formula & space group & case & theory & remark & result \\
\hline
gaseous Os2(C5Me5)2H4 in the saturated vapor over solid Os2(C5Me5)2H4 & - & molecular solid crystallizing in P2/c, primitive cell containing 2 formula units & r2SCAN-D4//rev-vdW-DF2 & the same calculation in rev-vdW-DF2 missed its lab check on differences between like compounds; melting and decomposition are ignored; this method overstates metal-organics' vapor pressures, on average over tenfold; a very soft mode may overstate the entropy and pressure & mole fraction in the saturated vapor at a total pressure of 1 Torr 1 \\
monoclinic hafnia & - & Tc replacing Hf, charge 0, spin 3/2, about C1 symmetry & DD-PBE0 on HSE06 geometries & - & net unpaired spin on all hafnium atoms combined 0.05 electrons; net unpaired spin on all oxygen atoms combined 0.52 electrons; net unpaired spin on all technetium atoms combined 2.44 electrons \\
α-cristobalite SiO2(101) with 4.9 single silanols per nm² & - & band of the antisymmetric deformation of CH3 bonded to N (12 modes per cell) at the reacting site after the step Ge-O-H* + Hf(NMe2)4 → Ge-O-Hf(NMe2)3* + HNMe2 (earlier: GeCl4 binds at O-H and loses Cl as HCl, then H2O replaces the grafted group's Cl with OH, releasing HCl (three times)), 1.6 nm² cell & rev-vdW-DF2 & not checked against measurements; the product may have lower forms & I$_{IR}$ per cell (E ⊥ surface) 20 km/mol \\
reaction Cu(dmap)2* → Cu(CH3N(CH3)CH2C(CH3)O)(dmap)* + H* on Al/Cu-terminated η2-CuAl(001) (axes b < c < a) & - & dmap: 1-dimethylamino-2-propoxide & harmonic transition-state theory on optB88-vdW//rev-vdW-DF2 & the same calculation in rev-vdW-DF2 missed its lab check on barriers; it probably has a faster way to split & log10(k$_{1}$/s⁻¹), forward step, T = 200 °C -3.2; log10(k$_{1}$/s⁻¹), forward step, T = 300 °C -0.1; log10(k$_{1}$/s⁻¹), forward step, T = 400 °C 2.1; log10 k$_{b}$ (s⁻¹ per site, unit coverages) at 300 °C 4.2; log10 of the reaction probability per incident gas molecule at 300 °C 0.0 \\
antipolar orthorhombic (Pbca) HfO2 with N on 3.12% of the anion sites and compensating vacancies on 1.56% of the O sites & - & clamped to the polar phase's (111) plane at -2% biaxial strain, in its own lowest orientation, Hf32O61N2 cell & HSE06 on r2SCAN+rVV10 geometries & not checked against measurements & energy relative to the polar orthorhombic Pca2_1 film -11.1 meV per formula unit \\
scission of surface-bound RuCl(CO)$_{3}$ into surface-bound RuCl(CO)$_{2}$ and CO on the Al/Ru termination of RuAl(110) & - & - & rev-vdW-DF2 & this method missed its lab check & activation barrier relative to the adsorbed reactant 0.12 eV \\
Nd-substituted polar orthorhombic HfO$_{2}$ with Nd on 6.25% of cation sites and 1.56% of the O sites vacant to compensate it & - & (001) epitaxial film, 0% biaxial strain, alloy modeled by one Hf$_{30}$Nd$_{2}$O$_{63}$ SQS & r2SCAN & not checked against measurements & cell parameter a 5.275 Å; b lattice parameter 5.054 Å; c-axis lattice constant 5.099 Å \\
the reaction SiHCl3* → SiCl3* + H* on Si-terminated TaSi2(10-12) precovered with 7.9 Cl per nm² & - & 1.53 nm² cell & harmonic transition-state theory on RPBE//rev-vdW-DF2 & the surface itself rearranges; counts from the reactant's rearranged layer; the top may be too high, as its layer is in a higher form than the reactant's; may include a further rebuilding of the surface; may be too fast, as any rise to the separated fragments isn't counted & log10 of the reactive sticking coefficient at 300 °C, neglecting site blocking by the layer -28.2 \\
reaction Rh(MeCp)(chd)* → Rh(cyclo[CH2CHCHCHCHCH])(MeCp)* + H* on Rh(211) precovered with 7.9 O per nm² & - & 1.78 nm² cell, chd: 1,3-cyclohexadiene & r2SCAN+rVV10//rev-vdW-DF2 & the same calculation in rev-vdW-DF2 missed its lab check on clean surfaces' barriers; the surface itself rearranges; the layer rearranges into a higher form than its reference, and a lower one may exist; the slab's lower magnetic state isn't used & apparent activation energy relative to the gas-phase reactant -1.05 eV \\
diamond cubic Si & Fd-3m & Au on Si's site next to Se on Si's site, in its lowest form at each charge & HSE06 & the spin is unsure & change in defect formation energy at -1.5% volumetric strain under hydrostatic deformation, charge state +1, Fermi level at the VBM 83 meV; change in defect formation energy at +1.5% volumetric strain under hydrostatic deformation, charge state +1, Fermi level at the VBM -83 meV; change in defect formation energy at -2% biaxial strain in the (001) plane, most favorable orientation, charge state +1, Fermi level at the VBM 199 meV; change in defect formation energy at +2% biaxial strain in the (001) plane, most favorable orientation, charge state +1, Fermi level at the VBM 0 meV; change in defect formation energy at -1% strain under uniaxial stress along [110] for charge state +1, most favorable orientation, Fermi level at the VBM 76 meV; change in defect formation energy at +1% strain under uniaxial stress along [110] for charge state +1, most favorable orientation, Fermi level at the VBM -23 meV \\
InP (indium(III) phosphide) & - & carbon–phosphorus complex (CP–PIn), charge -1, C3v symmetry, local vibrational mode: the highest of 6, mainly a stretch of P-C & PBEsol at r2SCAN's lattice & - & harmonic vibrational frequency (64-site supercell, single k-point) 699 cm⁻¹ \\
an extra Sb atom in amorphous La2O3 & - & Fermi level at mid-gap & r2SCAN+rVV10 on r2SCAN geometries & not checked against measurements; a learned potential made the glass & lowest-energy charge state 3 e \\
a-InGaZnO$_{4}$ cooled at a rate of 270 × 10¹² K/s & - & In atom (neighbours O at 2.00, 2.05 and 2.23 Å; nearest metal In at 3.07 Å; 2.52 Å from the defect) with the most spin in its sphere at an O vacancy holding one H (charge 0; as H on metal; the missing O was bonded to 1 In and 3 Zn; nearest metals Zn at 1.9 Å, Zn at 2.1 Å, Zn at 2.3 Å, In at 2.5 Å and Ga at 3.7 Å) & r2SCAN & not checked against measurements; a learned potential made the glass; the structure isn't a minimum in HSE06; this method's Ga and In couplings were 30 to 70% too small in two measured radicals; the isotropic part lacks core polarization; this form is never the stable one in HSE06 & isotropic hyperfine interaction with the indium-115 nucleus 5340 MHz; ¹¹⁵In hyperfine coupling tensor principal component (smallest in magnitude) 5234 MHz; second-strongest principal hyperfine coupling to the indium-115 nucleus 5240 MHz; ¹¹⁵In HFCC (largest-magnitude principal component) 5545 MHz \\
amorphous oxide with a metal composition of In:Ga:Zn = 3:1:2 & - & In atom (bonded to 4 O; 3.01 Å from the defect) at an O vacancy with one H 4.4 Å away (charge -1; as H on metal; the missing O was bonded to 3 In; the metals nearest to the vacant site are In at 1.5 Å, In at 2.2 Å, Ga at 2.5 Å, In at 2.7 Å and In at 3.5 Å) & HSE06 on r2SCAN geometries & such values missed their lab check, which had only other elements; a learned potential made the glass; it may ionize in a larger cell; metals trap two of the electrons, and in HSE06 such forms are almost never as stable as charge +1; includes a lasting rearrangement of the glass & ¹¹⁵In NMR quadrupolar coupling parameter C_Q 254 MHz \\
the reaction Pt(CH2CHCH2)2* → Pt(CH2CHCH2)* + CH2CHCH2* on Si-terminated PtSi(011) (axes b < a < c) precovered with 2.5 H per nm² & - & 1.58 nm² cell & harmonic transition-state theory on optB88-vdW//rev-vdW-DF2 & the same calculation in rev-vdW-DF2 missed its lab check on clean surfaces' barriers; the saddle is mainly another motion than the bond's breaking; may be too fast, as any rise to the separated fragments isn't counted & log10(k$_{1}$/s⁻¹), forward step, T = 200 °C 10.2; log10(k$_{1}$/s⁻¹), forward step, T = 300 °C 10.8; log10(k$_{1}$/s⁻¹), forward step, T = 400 °C 11.3; log10 of the reactive sticking coefficient at 300 °C, neglecting site blocking by the layer 0.0 \\
aqueous-phase rupture of the Si–N linkage in Si(CH$_{3}$)(OH)$_{2}$-NHSiH$_{3}$, a cluster mimicking SiCN, by OH⁻ in the presence of N(CH$_{3}$)$_{4}$⁺ & - & 3 extra explicit H2O, [preassociated etchant] = 1 M, associative mechanism & ωB97M-V/SMD//B3LYP-D4 & this method missed its lab check; ωB97M-V's Si-N barriers are far below those from measured etch rates & maximum Gibbs energy rise from the reactants or any minimum to a later transition state at 25 °C 69.8 kJ mol⁻¹; log10 of the pseudo-first-order Eyring rate constant per bond in s⁻¹ at 25 °C and 1 mol/L preassociated etchant 0.6 \\
adsorbate-free MgO(100) & - & ordered monolayer of the phosphonic acid C8H19O3P (R-PO(OH)2 → RPO3H* + H*, R = octyl, H* on a surface anion), areal density 4.55 nm⁻², 2-molecule supercell & rev-vdW-DF2 & this kind of calculation missed its lab check; such changes were mostly too negative; protons moved, so the layer isn't quite the equation's product; the molecules pull a cation off the surface, and may etch it & coating-induced work function change Δφ from the vacuum level shift under flat-band conditions 0.07 eV \\
Sb_Ru substitutional defect in amorphous Ru$_{50}$Ta$_{50}$ & - & site average & PBEsol on r2SCAN geometries & the same calculation in r2SCAN missed its lab check; a learned potential made the glass; only 1 site gave a value; sites were chosen for an easy hop of the host's atom & relative activation energy for vacancy hopping vs Ru (barrier difference less binding) -0.78 eV \\
cubic (zinc-blende) ZnS(110) with a 1:1 H$_{2}$S:top-layer Zn ratio, one third of the H$_{2}$S split to SH + H & - & F atom (in F5W; bonded to W; F-W 1.88 Å) of the adsorbed product of the step S-H* + WF6 → S-WF5* + HF, areal coverage of 0.82 per square nanometer & r2SCAN on r2SCAN+rVV10 geometries & the surface is metastable, as it has a lower form; the product may have lower forms; less sure, as electrons probably drifted into a level that the hole pulls down & final-state Bader charge of F, including the core-hole charge 0.05 e; change in adsorbate Bader electron population from the ground state to the core-hole state (overestimates electron transfer) 0.53 \\
C adatom dangling bond above a second-layer C, backed by three Si, near the nitrided SiO$_{2}$/4H-SiC interface on the polar faces & - & 0.5 Å into the amorphous SiO2 from interface 1, the Si face, (0001), of 4H-SiC against nitrided SiO2, total charge 0, reaction: C-H → bare C + H in a nearby bond & RPBE & one path at one site in one model; the climb out of an intermediate well exceeds this barrier; more than one step, with one saddle converged; a lower spin state wasn't relaxed; the same calculation in HSE06 missed its lab check & activation energy for the reverse reaction, E$_{a}$,r 0.40 eV \\
a shorted capacitor of polar (Pca21) Hf0.5Zr0.5O2 (001) between O-ended RuO2(100) electrodes & - & 8 cation planes thick, ordered alloy, rutile RuO2 strained to fit the film, abrupt single-domain model, polarization counted from cubic fluorite, with 1/2 O removed and 1/2 N added for each outermost cation at its top interface & PBEsol on r2SCAN+rVV10 geometries & not checked against measurements; an electrode reconstructed; an energy is sensitive to spin & energy asymmetry between the polar states, E(P$_{up}$) − E(P$_{down}$) 0.28 J/m2 \\
Pt (platinum) & Fm$\bar{3}$m & sulfur interstitial defect (S$_{\mathrm{i}}$), P_S$_{2}$ = 1 bar, solid solution only, compounds not considered & r2SCAN & not checked against measurements; run without spin, though r2SCAN would give the crystal moments; the small cell strains the interstitial, raising its energy & log10 of the sulfur solubility (atoms per host atom) at 100 °C -30.5; log10 of the sulfur solubility (atoms per host atom) at 400 °C -19.1; log10 of the sulfur solubility (atoms per host atom) at 800 °C -13.8 \\
product complex of the gas-phase ligand exchange Sn(N(CH3)2)4 + BH3 → SnH(N(CH3)2)3 + BH2N(CH3)2 & - & singlet spin state & ωB97M-V//ωB97X-D3(BJ) & not checked against measurements & ΔH(298 K) relative to separated reactants -241.7 kJ mol⁻¹ \\
Al3Li & Pm-3m & added Al atom, having taken the site of one Li, which it pushed off & r2SCAN & - & Ω$_{rel}$ (supercell size: 216 sites) 16.6 Å³; nearest defect atom–Li distance 2.83 Å; Bader charge of the Al defect atom 0.14 e \\
glassy Ta$_{2}$O$_{5}$ & - & reaction Ta-O + HCl → Ta-Cl + H-O of one molecule with one Ta-O bond, at a typical Ta–O–Ta linkage of 135°, breaking bond 1.93 Å, target Ta bonded to 5 O, leaving O to 2 Ta & rev-vdW-DF2 on r2SCAN+rVV10 geometries & the same calculation in r2SCAN+rVV10 missed its lab check on reaction energies; a learned potential made the glass; other bonds change too; the search is unsure in glasses with a metal; the molecule falls apart with no barrier; the attacked bond doesn't fully break & E(product) − E(empty glass) − E(free molecule) 1.49 eV \\
indium gallium oxide (amorphous, 1 In per 2 Ga) & - & Ga atom (neighbours O at 1.79, 1.82 and 1.84 Å; H at 1.63 Å; nearest metal In at 3.06 Å; 1.63 Å from the defect) at interstitial H (charge -1; as H on metal; nearest metals Ga at 1.6 Å, In at 1.9 Å, Ga at 2.9 Å, Ga at 3.3 Å and In at 3.6 Å) & HSE06 on r2SCAN geometries & such values missed their lab check; a learned potential made the glass; usually not the lowest form at this charge & ⁷¹Ga NMR quadrupolar coupling parameter C_Q 16.6 MHz; quadrupole asymmetry parameter η 0.26 \\
Y-doped wurtzite Al$_{0.67}$Sc$_{0.33}$N with Y on 16.7% of cation sites & - & (0001) layer under equibiaxial strain of -1%, one Al$_{24}$Sc$_{16}$Y$_{8}$N$_{48}$ special quasi-random cell, domain-wall-free polarity inversion through the h-BN-like layered structure & LDA & - & spontaneous polarization P$_{s}$ (half the switched charge along c) 92.9 μC/cm2 \\
bare Ru(0001) & - & band of the antisymmetric W-F stretch of F bonded to W (one mode per cell) at the reacting site before the step WF4* → WF3* + F* (earlier: WF6 dissociates at its bond to F, then the fragment gives F to the face), 1.0 nm² cell & r2SCAN+rVV10 & such values missed their lab check in r2SCAN+rVV10 & harmonic vibrational wavenumber ν̃ 671 cm⁻¹ \\
indium gallium oxide (amorphous, 1 In per 5 Ga) & - & O atom (bonded to 4 Ga; 2.95 Å from the defect) at interstitial H (charge -1; as H on metal; nearest metals Ga at 1.6 Å, Ga at 1.7 Å, Ga at 2.7 Å, Ga at 3.1 Å and Ga at 3.1 Å) & LAK on r2SCAN geometries & such values missed their lab check; a learned potential made the glass; usually not the lowest form at this charge & ¹⁷O C_Q -2.33 MHz \\
an N vacancy near the interface of amorphous Al2O3 on amorphous Si3N4 & - & 4.1 Å into the amorphous Si3N4 from interface 2, at a site bonded to 2 Si, Fermi level at the VBM of amorphous Si3N4, against N2 molecules & HISS & one site in one model; not checked against measurements & E$_{form}$(q = +1) -0.57 eV; E$_{form}$(q = 0) 2.85 eV; E$_{form}$(q = -1) 6.48 eV \\
substitutional Ru on the Ni sublattice at the NiAl(110)/bcc Ta(110) coincidence interface & - & 0.70 nm² of interface per solute atom, supercell with 2:3 surface cells, rotation angle 0°, in-plane strains in Ta of 0.1% and 0.1% & PBEsol & not checked against measurements; an idealized interface, with no sites tried inside the Ta & lowest segregation energy, referenced to a substitutional site in bulk NiAl (negative values favour segregation) -0.18 eV \\
indium gallium oxide (amorphous, 1 In per 1 Ga) & - & In atom (bonded to 6 O; 2.60 Å from the defect) at interstitial H (charge -1; as a hydroxyl; nearest metals Ga at 2.3 Å, Ga at 2.6 Å, In at 2.6 Å, In at 2.9 Å and Ga at 3.1 Å) & r2SCAN & not checked against measurements; a learned potential made the glass; metals trap two of the electrons, and in HSE06 such forms are almost never as stable as charge +1; includes a lasting rearrangement of the glass; without the cell's charged background, about 0.2 eV higher per unit of positive charge; with the core hole its sign may differ & initial-state In 1s core-level binding energy shift relative to the In average in the defect-free film -0.03 eV; initial-state chemical shift of the In 1s XPS binding energy from the same atom's defect-free value 0.16 eV \\